DFT results

[WC] cubic Bi1 O3 Ti1 (space group Pm-3m, #221), external pressure of 2 GPa: electronic density of states near the Fermi level (within about 0.2 eV) = 0.442 states/eV per atom